{"compound": "Si-face 4H-SiC(0001) with 1 ML of H in on-top sites", "system": "F atom (in HF, which has no bond to the surface; bonded to H; donating an H bond to F) of reacted XeF2 (split into Xe (with no bond to the surface), HF (with H from the slab, with no bond to the surface) and F (on Si)), at a coverage of 1.02/nm²", "method": "r2SCAN on r2SCAN+rVV10 geometries", "remark": "other products may be lower", "Bader charge of F (ground state) [e]": -0.79, "Bader charge of F (with the core hole, counting its charge) [e]": -0.09, "adsorbate's gain of Bader electrons with the core hole (which overstates the charge transfer)": 0.07}
{"compound": "dried amorphous SiO2, with strained, exposed Si and 1.4 free OH per nm²", "system": "F atom (bonded to Xe, and to Si of the surface) of intact adsorbed XeF2, coverage 0.69 per nm²", "method": "r2SCAN on r2SCAN+rVV10 geometries", "remark": "one small patch, and a learned potential made the glass; the surface is metastable, as it has a lower form; at best metastable, as a reacted form is lower; less sure, as electrons probably drifted into a level that the hole pulls down", "Bader charge of F (with the core hole, counting its charge) [e]": -0.04, "adsorbate's gain of Bader electrons with the core hole (which overstates the charge transfer)": 0.29}
{"compound": "Si(100)-(2×1), with one F on each dimer atom", "system": "surface F atom (bonded to Ga of the adsorbate; 1.1 Å below the adsorbate-free surface's top heavy atom) beside reacted GaEt3 (split into C4H10FGa (with F from the slab, with no bond to the surface) and C2H5 (on Si)), coverage 0.85 per nm²", "method": "r2SCAN on r2SCAN+rVV10 geometries", "remark": "other products may be lower", "Bader charge of F (ground state) [e]": -0.79, "Bader charge of F (with the core hole, counting its charge) [e]": -0.05}
{"compound": "Mo(110) with one threefold-site O atom per two top-layer Mo atoms (2×1 periodicity)", "system": "F atom (bonded to Si, and to Mo of the surface) of intact adsorbed SiF4, at a coverage of 0.89/nm²", "method": "r2SCAN on r2SCAN+rVV10 geometries", "remark": "partly dissociated, with a bond stretched by over 18%; at best metastable, as a reacted form is lower", "Bader charge of F (ground state) [e]": -0.78, "Bader charge of F (with the core hole, counting its charge) [e]": -0.07, "adsorbate's gain of Bader electrons with the core hole (which overstates the charge transfer)": 0.28}
{"compound": "bare monoclinic HfO2(-111)", "system": "F atom (in F5W; bonded to W; F-W 1.84 Å) of reacted WF6 (split into F5W (on Hf and O) and F (on Hf)), coverage 0.76 per nm²", "method": "r2SCAN on r2SCAN+rVV10 geometries", "remark": "other products may be lower", "Bader charge of F (ground state) [e]": -0.57, "Bader charge of F (with the core hole, counting its charge) [e]": 0.06, "adsorbate's gain of Bader electrons with the core hole (which overstates the charge transfer)": 0.35}
{"compound": "InGaZnO4", "space_group": "No. 10", "system": "F–W complex (F_i–W_In), Ga and Zn ordered in rows, charge +2, on the In site with 6 O at 2.17 to 2.23 Å, atom: F with 2 In at 2.18 to 2.23 Å, 2 Zn at 2.18 to 2.65 Å and 6 O at 2.24 to 2.62 Å, part of the defect", "method": "r2SCAN", "Bader charge of F (ground state) [e]": -0.78}
{"compound": "clean anatase TiO2(101)", "system": "F atom (in C5HF6O2; bonded to C; one of 6 alike) of reacted hexafluoroacetylacetone (enol) (split into C5HF6O2 (on Ti) and H (on O)), at a coverage of 0.86/nm²", "method": "r2SCAN on r2SCAN+rVV10 geometries", "remark": "other products may be lower", "Bader charge of F (ground state) [e]": -0.66, "Bader charge of F (with the core hole, counting its charge) [e]": 0.07, "adsorbate's gain of Bader electrons with the core hole (which overstates the charge transfer)": 0.12, "range of the initial-state F 1s shifts over the like atoms (highest less lowest) [eV]": 0.11}
{"compound": "(111) face of TiN with a full O adlayer, one-third H-capped, occupying the positions of the missing next N layer", "system": "F atom (bonded to Mo, and to Ti of the surface; accepting an H bond from O; one of 3 alike) of intact adsorbed MoF6, at a coverage of 1.08/nm²", "method": "r2SCAN on r2SCAN+rVV10 geometries", "remark": "an idealized termination; may be in another magnetic state; a bond of the surface opens", "Bader charge of F (ground state) [e]": -0.72, "Bader charge of F (with the core hole, counting its charge) [e]": -0.02, "adsorbate's gain of Bader electrons with the core hole (which overstates the charge transfer)": 0.63, "range of the initial-state F 1s shifts over the like atoms (highest less lowest) [eV]": 0.32}